Simulation summary

Co4FePt5(110) surface [Pmmm], 4.3 Å slab by EAM (force field) (remark: doubtful) → γ_surf 2.43 J m⁻²
Fe2ScV(110) surface [P4/mmm], 6.2 Å slab by WC (remark: doubtful: it includes the strain energy of another functional's geometry) → γ_surf 2.47 J m⁻²
CoFeSb4(110) surface [P2/m], 8.4 Å slab by DFT-HSE06 (remark: doubtful: it includes the strain energy of another functional's geometry) → γ_surf 0.61 J m⁻²
BaHfSe3(001) surface [Cmcm], 10.4 Å slab by HISS+SOC (remark: doubtful: it includes the strain energy of another functional's geometry) → γ_surf 0.37 J m⁻²
LiRhS2(10-10) surface [P-3m1], 9.3 Å slab by DFT-PBEsol → γ_surf 1.00 J m⁻²
ordered CdS0.2Te0.8(100) surface [I-4m2], 4.5 Å slab by DFT-PBEsol → γ_surf 0.25 J m⁻²
BaBiSbZn(100) surface [I4/mmm], 6.8 Å slab by HISS (remark: doubtful: it includes the strain energy of another functional's geometry) → γ_surf 0.62 J m⁻²
Cd3HgS2Se2 [R3m], (11-20) surface, 8.4 Å film by DFT (LDA) (remark: doubtful: it includes the strain energy of another functional's geometry) → γ_surf 0.41 J m⁻²